DFT results

[HSE06] TlTaO3 (R3m): theoretical minimum vertical gap between the valence and conduction bands = 2.03 eV
[r²SCAN+rVV10] ordered Na0.5Li1.5S (P2_1/m): theoretical minimum vertical gap between the valence and conduction bands = 4.40 eV
[HSE06] Na3LiRe4O16 (P2/m): formation energy from the elements = -1.80 eV per atom
[r²SCAN] KSbO3 (potassium metaantimonate) (P-31m): crystallographic density D_x = 4.18 g/cm3, energy above the convex hull of competing phases = 129 meV per atom, cohesive energy E_c = 4.04 eV per atom